1. 3C-Ag (111) deposited on orthorhombic BiVO4 (001): r2SCAN+rVV10 minimum distance across the interface d_min 2.36 Å, interface dipole (ID) -0.726 eV
2. I4/mcm Zr2Ni(101) on Pm-3m K3OI(100): r2SCAN+rVV10 with HSE06 band edges (remark: this method failed a lab check: a barrier's change between two metals on one substrate) Schottky barrier to the conduction band -0.189 eV, Schottky barrier to the valence band 2.54 eV
3. rhombohedral FeBO3 (10-14)/orthorhombic Al2TiO5 (010) junction: r2SCAN+rVV10 with HSE06 band edges VBO (FeBO3 − Al2TiO5) 0.115 eV, CBO (FeBO3 − Al2TiO5) -0.874 eV
4. Ga2AsP (001)/Ho interface: r2SCAN with HSE06 band edges (remark: this method failed a lab check: a barrier's change between two contacts on one III–V crystal; this method failed a lab check: a barrier's change between two nitrides or other such compounds on Si or Ge; 4f levels left out) Schottky barrier to the conduction band 0.437 eV, Schottky barrier to the valence band 1.37 eV
5. P-4m2 AlGaAs2(112) [zincblende (110)] on Fd-3m La2Zr2O7(110): r2SCAN+rVV10 with HSE06 band edges VBO (AlGaAs2 − La2Zr2O7) 3.08 eV, CBO (AlGaAs2 − La2Zr2O7) -0.713 eV
6. orthorhombic Rb2Se3 (010) deposited on orthorhombic Bi2TeO6 (010): r2SCAN+rVV10 work of separation 0.735 J m⁻², minimum distance across the interface d_min 2.68 Å, interface dipole (ID) -2.51 eV
7. Fm-3m TiN(100) on Fm-3m ZrO2(110), fit 2: r2SCAN+rVV10 minimum distance across the interface d_min 2.01 Å, interface dipole (ID) 0.515 eV
8. rhombohedral TlBiS2 (10-14) deposited on cubic NaBr (100): r2SCAN+rVV10 work of separation 0.473 J m⁻², minimum distance across the interface d_min 2.87 Å, interface dipole (ID) -0.0195 eV